CH3C(CH2)NH2 adsorbed on Ni/Si-terminated NiSi(111) by rev-vdW-DF2 -> d(C_ads–Si_surf), shortest 1.93 Å, d(N_ads–Si_surf), shortest 1.97 Å, maximum C–C bond distance in the adsorbate 1.54 Å, intra-adsorbate C–N bond length 1.52 Å
splitting of a free H2O molecule into neutral OH and H fragments by PBE0-D3(BJ)//ωB97X-D3(BJ) (remark: not checked against measurements) -> dissociation energy at 0 K 4.87 eV
the reaction CH3C(CH)C(CH2)CH3* + O* → CH3C(CH)C(CH)CH3* + OH* on Ru(10-11) by harmonic transition-state theory on optB88-vdW//rev-vdW-DF2 (remark: the same calculation in rev-vdW-DF2 missed its lab check on barriers) -> log₁₀(k1/s⁻¹), forward step, per site with θ = 1 for each adsorbed reactant, T = 200 °C 0.6, log₁₀(k1/s⁻¹), forward step, per site with θ = 1 for each adsorbed reactant, T = 300 °C 2.9, log₁₀(k1/s⁻¹), forward step, per site with θ = 1 for each adsorbed reactant, T = 400 °C 4.5, 300 °C reverse rate constant per site at unit coverages, log10(k/s⁻¹) 3.1
gas-phase dissociative ionization e⁻ + IrCp(CO)(N2) → IrCp(CO)⁺ + N2 + 2 e⁻ by B2GP-PLYP-D3(BJ)//ωB97X-D3(BJ) (remark: not checked against measurements) -> thermochemical threshold at 0 K 8.54 eV
otherwise H-covered Ge(001)-2×1 under −1.5% in-plane strain, reaction Cl* + H* → HCl(g) (recombinative desorption; both atoms leave one Ge atom) with both atoms from the first of two neighbouring top atoms that aren't dimerised (GeH-Cl and GeH-H), A = 2.48 nm² per surface cell by transition-state theory on rev-vdW-DF2//r²SCAN+rVV10 (remark: r2SCAN+rVV10 missed its lab check on barriers) -> log10 of the rate constant in s⁻¹ at 300 °C 0.0, log10 of the rate constant in s⁻¹ at 400 °C 2.1, log10 of the rate constant in s⁻¹ at 500 °C 3.6
elementary step Al(C2H5)I2* + * → AlI2* + C2H5* on Al-terminated Al3Ti(110) by harmonic transition-state theory on rev-vdW-DF2 (remark: this method missed its lab check on barriers) -> log10 of the forward rate constant in s⁻¹ at 200 °C 9.0, log10 of the forward rate constant in s⁻¹ at 300 °C 9.6, log10 of the forward rate constant in s⁻¹ at 400 °C 10.0, 300 °C reverse rate constant per site at unit coverages, log10(k/s⁻¹) 11.0, log₁₀ of the surface reaction probability per collision from the gas phase at 300 °C 0.0
free-standing TiO2 in the rutile structure (P42/mnm, (001) slab, thickness = 12 cation layers), unpassivated by r²SCAN on r²SCAN+rVV10 geometries (remark: not checked against measurements; these methods wrongly put other TiO2 phases below rutile) -> total energy referenced to the bulk rutile structure (space group P42/mnm) 317.9 meV per cation
amorphous InGaZnO4, metal with a share of the trapped electrons at an O vacancy (charge 0) by r²SCAN (remark: such values missed their lab check; a learned potential made the glass; some sites may ionize in a larger cell; some sites include a lasting rearrangement of the glass) -> ⁶⁷Zn nuclear quadrupole coupling constant C_Q (mean absolute value, 23 sites with Zn in that position) 21.4 MHz, minimum magnitude of the ⁶⁷Zn quadrupolar coupling constant C_Q over 23 sites where that atom is Zn 8.9 MHz, ⁶⁷Zn C_Q magnitude (max of 23 Zn sites) 50.2 MHz, 1σ spread in the magnitude of C_Q(⁶⁷Zn) across 23 Zn sites 10.6 MHz, size of the quadrupole coupling C_Q of ⁶⁷Zn (mean over the 3 sites where it's bonded to 2 O) 38.1 MHz, size of the quadrupole coupling C_Q of ⁶⁷Zn (mean over the 17 sites where it's bonded to 3 O) 20.1 MHz
H2O2/β-Si3N4(0001) with 6.0 NH2 and 6.0 NH per nm², not dissociated, surface concentration 0.67E14 cm-2 by ωB97M-V//r²SCAN+rVV10 (remark: not checked against measurements) -> adsorbate binding energy Eb (more negative = stronger binding) -0.61 eV
TaSi2 (No. 180), fluorine in an interstitial position, in equilibrium with F2 at 1 bar, compound phases excluded by PBEsol on rescaled r²SCAN geometries (remark: not checked against measurements) -> base-10 logarithm of the solid solubility of fluorine at 100 °C in atoms per matrix atom -19.0, base-10 logarithm of the solid solubility of fluorine at 400 °C in atoms per matrix atom -12.4, base-10 logarithm of the solid solubility of fluorine at 800 °C in atoms per matrix atom -9.2
B at the Σ5 symmetric tilt grain boundary with [001] tilt axis and (310) GB plane in bcc W, one segregated atom for every 0.79 nm² of boundary by GGA-PBEsol (remark: the same calculation in r2SCAN missed its lab check) -> segregation energy at the most stable site, relative to an interstitial site in bulk W (negative = favorable segregation) -4.24 eV
O-deficient site (V_O) with added F close to the a-HfO2/a-In3GaZn2O8 interface, 5.1 Å into the a-HfO2 from interface 1 by HSE06 (remark: one site in one model) -> integrated spin density in charge state +1 0.00 Bohr magnetons, d(F–Hf), shortest bond of the F atom, q = +1 2.028 Å, atomic charge of F in the intrinsic atomic orbital basis, charge state +1 -0.46 e
the gas-phase dissociative electron attachment e⁻ + TiCl(NH2)3 → Ti(NH2)3⁻ + Cl by CCSD(T)//ωB97X-D3(BJ) (remark: not checked against measurements; some of this molecule's thresholds have a large triples correction; a ground state's spin is unsure) -> thermochemical threshold at 0 K 4.69 eV
hydroxylated m-HfO2(-111), OH_t = 2.3 nm⁻² and OH_br = 2.3 nm⁻² (t = terminal, br = bridging), reaction Mo(CO)6 → Mo(CO)5* + CO (neutral ligand's displacement), A = 1.31 nm² per surface cell by r²SCAN+rVV10 -> R(Mo-O) in the transition-state geometry, new bond 2.85 Å, R(Mo-C) in the transition-state geometry, bond broken 2.57 Å, minimum possible magnitude of the imaginary frequency at the saddle point 147 cm⁻¹
adsorbed OH on a fluorinated α-Al2O3 (0001) surface carrying 15.3 bridging F atoms per nm², not dissociated, surface concentration 0.73E14 cm-2 by r²SCAN+rVV10 -> surface distortion energy 0.01 eV, E_def(adsorbate) 0.00 eV, interaction energy (E_int) of the distorted fragments, adsorbate and surface -0.16 eV, nonlocal dispersion component of E_ads -0.07 eV, ΔE_ZPE on adsorption 0.03 eV, highest harmonic vibrational frequency of the adsorbate 3706 cm⁻¹
H-terminated Si(001)-(2×1), band of the scissor of BH2 bonded to Ge and Si (one mode per cell) at the reacting site after the step BH3(g) + H* → BH2* + H2(g) (at a surface Ge atom next to Si), in-plane cell area of 2.4 nm² by r²SCAN+rVV10 (remark: not checked against measurements; this method's intensities are noisy on Si and Ge, and weak ones by twofold or more; the product may have lower forms) -> surface-normal component of the infrared intensity per cell 8.8 km/mol
isolated Fe atom on a suspended pristine 1T-PtS2 monolayer by RPBE on r²SCAN+rVV10 geometries (remark: the same calculation in r2SCAN+rVV10 missed its lab check) -> Eb at the lowest-energy site, relative to the free atom (positive = bound) 2.57 eV, penetration transition-state energy vs. free atom -0.72 eV
carbon-doped oxide (SiCOH) with one CH3 for every three Si (amorphous Si30C10O55H30 model), one NH3 molecule, energetically preferred site in one glass model, centered 2.28 Å from the nearest atom of the unperturbed network, closest approach N–Si at 2.06 Å, guest at rest by r²SCAN+rVV10 (remark: the glass is a bond-switching model) -> highest harmonic frequency from the guest-only partial Hessian 3540 cm⁻¹, 2nd highest harmonic frequency from the guest-only partial Hessian 3520 cm⁻¹, ω_harm of the guest (3rd highest mode, fixed host) 3410 cm⁻¹, 4th highest guest harmonic frequency in the frozen-host approximation 1640 cm⁻¹, 5th highest guest harmonic frequency in the frozen-host approximation 1620 cm⁻¹, 6th highest guest harmonic frequency in the frozen-host approximation 1270 cm⁻¹
non-crystalline In–Ga–Zn oxide with [In]:[Ga]:[Zn] = 1:4:1, Ga atom (bonded to 6 O; 3.43 Å from the defect) at interstitial H (charge -1; as a hydroxyl; nearest metals Ga at 2.4 Å, In at 2.4 Å, Ga at 2.6 Å, Ga at 2.7 Å and Ga at 3.3 Å) by r²SCAN (remark: such values missed their lab check; a learned potential made the glass; metals trap two of the electrons, and in HSE06 such forms are almost never as stable as charge +1; includes a lasting rearrangement of the glass) -> NQCC C_Q for Ga-71 14.1 MHz, asymmetry parameter η of the electric field gradient tensor 0.59
the aqueous cleavage of the B-O bond of BF2-OSi(OH)3 (a cluster model of borosilicate glass) by HF, 3 further explicit waters, etchant at 1 mol/L, associative path by LC-ωPBE-D3(BJ)/SMD//B3LYP-D4 (remark: this method missed its lab check) -> reactant-complex free energy at 25 °C, referenced to the free reactants 17.2 kJ mol⁻¹, Gibbs free energy of the intermediate (adduct) relative to the separated reactants at 25 °C -47.7 kJ mol⁻¹, relative Gibbs energy of the post-reaction complex (25 °C, separated reactants as zero) -37.4 kJ mol⁻¹
TiN (Fm-3m), free-standing 1.1 nm thick (111) film, 9 atomic layers, both faces Ti-terminated by RPBE on rescaled r²SCAN geometries (remark: not checked against measurements) -> formation energy per atom relative to the bulk compound at 0 K (chemical potential of excess atoms taken from titanium metal) 0.175 eV/atom, surface energy per nominal area at 0 K (excess atoms referenced to Ti metal) 1.60 J/m^2
second intermediate in Mo–O bond cleavage of MoO2(OH)-OMoO2OH (MoO3 cluster model) by HCl in water, 3 further explicit waters, etchant at 1 mol/L, its parts already together, a path on which the metal first binds the new group; at this point: with the bond whole and a new group other than water on the metal by ωB97M-V/SMD//B3LYP-D4 -> Mo-O Wiberg bond order (bond to the leaving group) 0.45, central Mo atomic charge (IAO) 1.77 e, IAO atomic charge on the departing O atom -0.80 e, WBI(Mo–Cl, new bond) 0.68
one additional H atom incorporated in an amorphous Cu50Zr50 matrix, ensemble average over cells, tunneling effects ignored by r²SCAN + harmonic transition-state theory (remark: this method missed its lab check on diffusion barriers; for H in metallic glasses such barriers are mostly above the measured ones; a learned potential made the glass; may be off by several orders of magnitude) -> decimal logarithm of diffusivity D in m²·s⁻¹ at T = 25 °C -16.4, decimal logarithm of diffusivity D in m²·s⁻¹ at T = 100 °C -14.4, decimal logarithm of diffusivity D in m²·s⁻¹ at T = 400 °C -10.8
an isolated pair of neutral Ne and Ti atoms, lowest electronic state found, relative to the separate atoms by scalar-relativistic MP2 (remark: not checked against measurements) -> energy relative to the separated atoms at R = 0.125 Å 10903.8 eV, energy relative to the separated atoms at R = 0.15 Å 7948.6 eV, energy relative to the separated atoms at R = 0.2 Å 4571.8 eV, energy relative to the separated atoms at R = 0.25 Å 2849.2 eV, energy relative to the separated atoms at R = 0.3 Å 1905.0 eV, energy relative to the separated atoms at R = 0.35 Å 1349.4 eV